DFT results

According to GGA-PBE, Y2MgCo (Pmn21) has a volume of 24.4 Å³/atom.
According to r2SCAN+U, Ni6SeO8 (Fm-3m) has a volume of 10.0 Å³/atom.